{"formula": "NbAgSe3", "sg": "#63", "xc": "DFT-LDA", "electronic density of states near the Fermi level (within about 0.4 eV) [states/eV per atom]": 0.173}
{"formula": "Y8Zn2In", "sg": "C2/m", "xc": "GGA-PBEsol", "electronic density of states near the Fermi level (within about 0.4 eV) [states/eV per atom]": 0.942, "GH [GPa]": 29.37, "modulus of elasticity (Hill average) [GPa]": 73.97, "Poisson's ratio νH in the Hill approximation": 0.259, "polycrystalline longitudinal elastic wave velocity vl [km/s]": 4.080, "transverse wave speed cT in a polycrystalline solid [km/s]": 2.326}
{"formula": "InRhIrTi", "sg": "#119", "xc": "r2SCAN meta-GGA", "electronic density of states near the Fermi level (within about 0.4 eV) [states/eV per atom]": 0.314}
{"formula": "Ni3Pd3Fe2", "sg": "#47", "case": "Pt_Ni (site 2 of 3), 1 in 12", "xc": "r2SCAN meta-GGA", "electronic density of states near the Fermi level (within about 0.4 eV) [states/eV per atom]": 0.650, "electron spin polarization in an energy window around EF [%]": -61.39, "total magnetic moment per cell [μB]": 39.91, "maximum spin magnetic moment on a single atom [μB]": 3.445}
{"formula": "Y4Ni2SnGe4", "sg": "P-1", "case": "Ga substituting for Ge (8-fold site), 1 in 12", "xc": "GGA-PBEsol", "electronic density of states near the Fermi level (within about 0.4 eV) [states/eV per atom]": 0.464}
{"formula": "AlZn4Ca2Ge3", "sg": "#115", "xc": "HISS", "electronic density of states near the Fermi level (within about 0.4 eV) [states/eV per atom]": 0.149}
{"formula": "Al4Ru5Ta", "sg": "#2", "xc": "mBEEF", "electronic density of states near the Fermi level (within about 0.4 eV) [states/eV per atom]": 0.564}
{"formula": "Sc3SiSe2", "sg": "#71", "case": "S_Se, 10% S", "xc": "WC", "electronic density of states near the Fermi level (within about 0.4 eV) [states/eV per atom]": 0.352}